HSE06 gives La-site Fe in hexagonal La$_{2}$O$_{3}$ (space group P$\bar{3}$m1) (remark: less sure for a partly filled d or f shell; r2SCAN misplaces the host's 4f levels; the host's gap may be too narrow; this method missed its lab check) a transition level above valence band (-1/-2) of 4.40 eV and a transition level below conduction band (-1/-2) of 0.84 eV.

rev-vdW-DF2 predicts that bond scission in SiFN(CH$_{3}$)$_{2}$* to give N(CH$_{3}$)$_{2}$* and SiF* on NiSi(010) with a mixed Ni–Si termination (axis convention b < a < c) (remark: this method missed its lab check) has an activation barrier from the adsorbed reactant of 0.30 eV.

optB88-vdW//rev-vdW-DF2 gives NbF5 adsorbed on Si-terminated NbSi2(10-12) precovered with 3.3 N(CH3)2 per nm² (1.53 nm² cell) (remark: the same calculation in rev-vdW-DF2 missed its lab check on clean surfaces; the surface itself rearranges; an adsorbed state may be short-lived; a ligand has nearly left the adsorbed molecule; the search may have missed a lower arrangement of the layer) a change in adsorption energy from the clean surface (positive if weaker) of -0.28 eV.

ωB97M-V/SMD//B3LYP-D4 gives the intermediate in the aqueous cleavage of the Si-Si bond of SiF3-SiH2BH3⁻ (a cluster model of boron-doped silicon) by water (3 further explicit waters, in pure water, associative path; at this point: adduct) a Si-Si Wiberg bond order (bond to the leaving group) of 0.91, an intrinsic atomic orbital charge on the central Si of 1.60 e, an intrinsic atomic orbital charge on the leaving Si of 0.24 e and a Si-O Wiberg bond order (new bond) of 0.64.

HSE06 gives Y-site Cu in cubic Y$_{2}$O$_{3}$ (space group Ia$\bar{3}$) (charge 0, spin 1, on the Y site with 6 O at a mean 2.28 Å, about S6 symmetry, nucleus: Cu with 6 O at 2.13 Å, part of the defect and with the most spin) (remark: not checked against measurements) a quadrupole coupling eQVzz/h of ⁶³Cu of 7.69 MHz and a field-gradient asymmetry η of 0.00.

PBEsol on HSE06 geometries predicts that substitutional Pt in diamond-cubic Ge (space group Fd$\bar{3}$m) (at the measured lattice, charge +1, spin 1/2, about C3v symmetry, nucleus: Ge with 4 Ge at 2.45 Å, 7.97 Å from the atom with the most spin, mean of 3 alike) (remark: sensitive to the k-mesh; rough, as it's sensitive to the k-mesh; the isotropic part lacks core polarization) has an isotropic ⁷³Ge hyperfine coupling a of -9.05 MHz and an axial ⁷³Ge hyperfine coupling b (A∥ = a + 2b) of -0.54 MHz.

RPBE gives a single copper adatom at an A-type step, with its square microfacet, on Ag(111) (remark: the same calculation in r2SCAN+rVV10 missed its lab check on barriers) a hopping barrier on the upper terrace of 0.072 eV, a hopping barrier along the step's foot of 0.327 eV, a barrier for descending the step by a hop, from its upper edge of 0.367 eV, a Ehrlich-Schwoebel barrier by a hop (descent saddle less terrace saddle) of 0.284 eV, a barrier for descending the step by exchange, from its upper edge of 0.219 eV and a Ehrlich-Schwoebel barrier by exchange (descent saddle less terrace saddle) of 0.136 eV.

r2SCAN with semicore states gives an O atom (bonded to 1 In and 3 Zn at 1.96 to 2.09 Å) in amorphous In-Zn oxide (In:Zn = 1:2) (defect-free, quenched sample 7) (remark: such values missed their lab check; a learned potential made the glass) a quadrupole coupling C_Q of ¹⁷O of -1.63 MHz.

rev-vdW-DF2 predicts that the band of the C-H stretch of CH3 bonded to Ru and Si (the lower in wavenumber of 2 such; 2 modes per cell) at the reacting site before the step SiMe3* → SiMe2* + Me* (earlier: SiMe3(NMe2) dissociates at its bond to NMe2) on bare (0001)-oriented Ru (A$_{cell}$ = 1.0 nm²) has a mean length of the stretching bonds of 1.136 Å.

HSE06 (partly with r2SCAN force constants) + T-matrix and Boltzmann transport gives C-site W in 4H-SiC (4H, C(h) site, q = +2, W off-site in an interstitial-vacancy-like geometry, no phonon-carrier scattering, isotropic average) (remark: the same calculation in r2SCAN missed its lab check on dopants that give free carriers; the defect's scattering is probably a little low; from a small supercell, whose images affect the defect strongly) a lattice thermal conductivity at 300 K (1e17 defects/cm³) of 462 W/(m K), a lattice thermal conductivity at 300 K (1e18 defects/cm³) of 404 W/(m K), a lattice thermal conductivity at 300 K (1e19 defects/cm³) of 242 W/(m K) and a lattice thermal conductivity at 300 K (1e20 defects/cm³) of 87.2 W/(m K).

r2SCAN+rVV10//rev-vdW-DF2 predicts that CHNH$_{2}$(ads) → CHNH(ads) + H(ads) on Al/Cu-terminated θ-CuAl$_{2}$(101) (remark: the same calculation in rev-vdW-DF2 missed its lab check) has an activation barrier from the adsorbed reactant of 1.06 eV.

transition-state theory on r2SCAN+rVV10 predicts that the reaction Si-H* + AlCl3 → Si-Cl* + AlHCl2 (ligand's swap with surface hydrogen) on H:Si(100)-2×1 with both atoms of every dimer singly terminated (lateral cell size 1.18 nm²) (remark: not checked against measurements; the products lie above the transition state) has a log10 of the rate of crossing the barrier in s⁻¹ (from the gas at 1 Torr, per free site, 100 °C) of -1.0, a log10 of the rate of crossing the barrier in s⁻¹ (from the gas at 1 Torr, per free site, 200 °C) of -0.6, a log10 of the rate of crossing the barrier in s⁻¹ (from the gas at 1 Torr, per free site, 300 °C) of -0.2, a log10 of the rate of crossing the barrier in s⁻¹ (from the gas at 1 Torr, per free site, 400 °C) of 0.0, a log10 of the rate constant of crossing the barrier in s⁻¹ (from the adsorbed state, 100 °C) of 0.8 and a log10 of the rate constant of crossing the barrier in s⁻¹ (from the adsorbed state, 200 °C) of 3.2.

PW6B95-D3(BJ)//ωB97X-D3(BJ) gives the gas-phase ligand-exchange reaction PtHF$_{5}$ + AlH$_{3}$ → PtH$_{2}$F$_{4}$ + AlH$_{2}$F (remark: not checked against measurements; a species has a lower, rearranged form; strong spin-orbit coupling is left out) a reaction enthalpy at 298 K of -639.8 kJ/mol.

r2SCAN+rVV10 gives Sc/Ta co-substituted anatase TiO$_{2}$ with 2 Sc and 2 Ta on the Ti sublattice per 8 f.u. (most stable configuration found, cell and ions fully relaxed, P$\bar{1}$ symmetry, ideal anatase axes (a ≤ b)) (remark: this method missed its lab check) a soft-mode share of the ionic permittivity along c of 0.56.

r2SCAN predicts that an In atom (bonded to 5 O; 2.50 Å from the defect) at an O vacancy holding one H (charge +1; as H on metal; the missing O was bonded to 3 In; nearest metals In at 2.1 Å, In at 2.2 Å, In at 2.5 Å, Zn at 3.1 Å and Zn at 3.1 Å) in In-Zn-O in the amorphous phase (In:Zn at. ratio 2:1) (remark: not checked against measurements; a learned potential made the glass; without the cell's charged background, about 0.2 eV higher per unit of positive charge; with the core hole its sign may differ) has an initial-state In 1s binding-energy shift (relative to its element's mean in the defect-free film) of 0.36 eV and an initial-state In 1s binding-energy shift (relative to the same atom without the defect) of 0.21 eV.

ωB97M-V//r2SCAN+rVV10 predicts that the etch step HF(g) → F (on 1 Ti) + H (on 1 O), with the surface's Ti-F formed (HF splitting its H-F bond, starting over Ti and O) on fluorinated anatase TiO$_{2}$(001) carrying 4.7 atop F per square nanometre (A = 1.28 nm² per surface cell) (remark: not checked against measurements) has an adsorption energy before reaction (negative if bound) of -0.32 eV and a reaction energy (from the separated reactants to the product) of -0.88 eV.

r2SCAN gives P-4m2 Si$_{3}$Ge with 3.8×10²⁰ Pb atoms/cm³ occupying 1.04% of the Si positions (ordered alloy host, neutral periodic dopants, site surrounded by 2 Si and 2 Ge, undoped r2SCAN lattice kept, Wyckoff site symmetry mm2) (remark: not checked against measurements; another form is close in energy, and other methods may prefer it) a mean nearest-neighbor distance of Pb of 2.592 Å, a shortest nearest-neighbor distance of Pb of 2.575 Å, a longest nearest-neighbor distance of Pb of 2.609 Å, a displacement of Pb from the lattice site of 0.00 Å, a mean nearest-neighbor distance of the replaced atom in the undoped host of 2.379 Å and a mean linear lattice strain if the cell were freed of 0.192 %.

PBEsol on HSE06 geometries gives a complex of O-site N and O-site N in Hf1 O2 (space group Pca2$_{1}$) (charge +1, spin 1/2, on the O site with 3 Hf at a mean 2.10 Å and the O site with 3 Hf at a mean 2.10 Å, about C1 symmetry, nucleus: O with 4 Hf at 2.10 to 2.31 Å, 2.52 Å from the atom with the most spin) (remark: the electron may be partly the host's own) an isotropic ¹⁷O hyperfine coupling a of -4.01 MHz, an axial ¹⁷O hyperfine coupling b (A∥ = a + 2b) of -1.73 MHz, a quadrupole coupling eQVzz/h of ¹⁷O of -1.47 MHz and a net spin on the atom (in its Voronoi cell) of 0.009 electrons.

a mean-field microkinetic model on r2SCAN+rVV10//rev-vdW-DF2 (worse than guessing on published processes) predicts that thermally activated (plasma-free) ALD of CoSi$_{2}$ on CoSi$_{2}$(110) exposing both Co and Si, half-cycles in the order CoH(PF$_{3}$)$_{4}$, SiH$_{3}$Cl (doses: 10 Pa for 2 s then 100 Pa for 10 s, with 5 s purges) (remark: this model missed its lab check; growth from the precursor alone may be false; some by-products' volatility is assumed; saturation is unsure, as dense layers rebuild the surface; no growth of CoSi2, with solid SiP favoured; that may be false, as this functional puts deposition too far uphill) has a net Co growth per cycle (300 °C) of 0.00 atoms/nm², a net Si growth per cycle (300 °C) of 0.00 atoms/nm², a net Co growth per cycle (400 °C) of 0.00 atoms/nm² and a net Si growth per cycle (400 °C) of 0.00 atoms/nm².

r2SCAN+rVV10 with HSE06 band edges gives a Ta interstitial defect in clausthalite (PbSe) (chemical potentials referenced to the elemental phases) (remark: a lower state may be missing; an unsure finite-size correction; not checked against measurements) a formation energy with Fermi level in mid gap of 1.62 eV and a most stable charge with Fermi level in mid gap of 5 e.

r2SCAN gives K diffusion via vacancies in Al3 Ru2 (space group I4/mmm) (on the Al sublattice, in a pair with one Al vacancy) a Bader charge of K (in the lowest state) of 0.48 e, a magnetic moment of K (in the lowest state) of 0 μB, a relaxation volume (in the lowest state) of 4.2 Å³, a shortest K-Ru distance (in the lowest state) of 2.55 Å and a shortest K-Al distance (in the lowest state) of 2.69 Å.

HSE06 on r2SCAN+rVV10 geometries gives antipolar o-ZrO$_{2}$ (Pbca) with 3.12% of cation sites occupied by Si and 3.12% by Ce (zero stress, one Zr$_{30}$SiCeO$_{64}$ special quasirandom structure (SQS)) (remark: not checked against measurements) an energy relative to the polar Pca21 phase of 10.1 meV per formula unit.

r2SCAN gives a Ga atom (bonded to 4 O; 2.54 Å from the defect) at an O vacancy (charge 0; the missing O was bonded to 1 In and 2 Ga; nearest metals Ga at 1.5 Å, In at 1.5 Å, Ga at 2.5 Å, Ga at 3.3 Å and In at 3.4 Å) in In-Ga-O in the amorphous phase (In:Ga at. ratio 1:2) (remark: not checked against measurements; a learned potential made the glass; with the core hole its sign may differ) an initial-state Ga 1s binding-energy shift (relative to its element's mean in the defect-free film) of 0.72 eV and an initial-state Ga 1s binding-energy shift (relative to the same atom without the defect) of 0.42 eV.

DD-PBE0 predicts that interstitial H in amorphous InGaZnO4 (cooled at 270 K/ps) (168-atom sample no. 5) (remark: a learned potential made the glass; the activation energy is too high, to judge by measurements) has a long-range migration barrier from the deepest site (charge +1) of 1.03 eV.

r2SCAN predicts that InAs (F-43m) at a substitutional Hg doping level of 2.8×10²⁰ cm⁻³ (In-site dopant fraction x = 1.56%) (neutral dopants in a periodic supercell, lattice constants fixed at the undoped r2SCAN+rVV10 values, without SOC) (remark: the same calculation in HSE06 missed its lab check) has a rise of the absorption edge of 0.196 eV, an optical effective mass of the holes of 0.488 m_e and a unscreened plasma energy of 0.886 eV.

LAK on r2SCAN geometries predicts that a Zn atom (bonded to 4 O; 2.36 Å from the defect) at interstitial H (charge -1; as a hydroxyl; nearest metals Zn at 2.4 Å, Zn at 2.4 Å, Zn at 2.6 Å, Zn at 2.7 Å and Zn at 3.2 Å) in amorphous Ga-Zn oxide (Ga:Zn = 1:1) (remark: such values missed their lab check; a learned potential made the glass; metals trap two of the electrons; includes a lasting rearrangement of the glass) has a quadrupole coupling C_Q of ⁶⁷Zn of 40.0 MHz.

r2SCAN on HSE06 geometries gives a complex of Ga-site Mn and a vacancy on the Ga sublattice in wurtzite GaN (space group P6$_{3}$mc) (charge +2, spin 5/2, about Cs symmetry, nucleus: Ga with 4 N at 1.92 to 2.00 Å, 3.17 Å from the atom with the most spin, mean of 2 alike) (remark: a state with opposed spins is lower; the ground state is unsure; the isotropic part lacks core polarization; in a test radical the isotropic part was over 25% off the all-electron value) an isotropic ⁶⁹Ga hyperfine coupling a of 14.2 MHz and an axial ⁶⁹Ga hyperfine coupling b (A∥ = a + 2b) of 0.93 MHz.

r2SCAN gives In_Cd-doped wurtzite CdSe (P63mc, 2.78% of Cd sites, 4.9×10²⁰ cm⁻³) (neutral dopants in a periodic supercell, undoped r2SCAN+rVV10 lattice parameters) (remark: the same calculation in HSE06 missed its lab check) a change from spin-orbit coupling in the optical effective mass (undoped host with as many electrons in rigid bands) of 0.0 %.

r2SCAN on r2SCAN+rVV10 geometries gives an N atom (in C12H29N3Ta; bonded to C and Ta, and to Zr of the surface) of the adsorbed product of the step O-H* + Ta(NtBu)(NEt2)3 → O-Ta(NtBu)(NEt2)2* + HNEt2 on hydroxylated ($\bar{1}$11) face of monoclinic-phase ZrO$_{2}$ bearing 4.5 bridging OH groups per square nanometer (adsorption density 0.75 nm⁻²) (remark: the product may have lower forms) a Bader charge of N (ground state) of -1.38 e, a Bader charge of N (with the core hole, counting its charge) of -1.23 e and an adsorbate's gain of Bader electrons with the core hole (which overstates the charge transfer) of 0.31.

LDA + Kubo-Greenwood on PBEsol geometries gives randomly placed Ni atoms on Al sites in Ni5Al3 (space group Cmmm) (6.2 per 100 lattice sites, or 17% of the Al sites, begun with parallel moments, atoms at rest, averaged over directions) a residual resistivity of one spin channel alone (spin parallel to the starting moments) of 140 μΩ cm and a residual resistivity of one spin channel alone (spin antiparallel to the starting moments) of 140 μΩ cm.

HSE06 gives O-site S in ordered Hf$_{0.5}$Zr$_{0.5}$O$_{2}$ (space group Pc) (O site, CN = 2 Hf + 1 Zr, ⟨d⟩ = 2.11 Å, M = 1 μB (q = +3) and 0 μB (q = +2), metastable geometry for q = +2) (remark: one charge is never the lowest (negative U); such values missed their lab check) an emission width at 0 K (electron capture at charge +3) of 0.65 eV.

r2SCAN+rVV10 on rescaled r2SCAN geometries gives P bound to the Ta vacancy in N1 Ta1 (space group P$\bar{6}$2m) (most stable of the inequivalent Ta sites, P next to 3 N, Ta vacancy formation counted, P source PH$_{3}$ → H$_{2}$, removed Ta referenced to pure Ta) (remark: not checked against measurements) a solution energy (without zero-point energy) of 4.20 eV and a solution energy (with zero-point energy from r2SCAN) of 4.03 eV.